| Crystal | Case | Functional | Remark | Bader charge on the Rb atom [e] | net spin moment [Bohr magnetons] |
|---|---|---|---|---|---|
| one excess Rb atom in hydrogenated a-SiN at 20 at.% H | q = +1, average of the lowest-energy sites of the cells | DFT-r2SCAN | the glass is a bond-switching model; the guest binds to a flaw of the glass in some cells | 0.83 | 0 |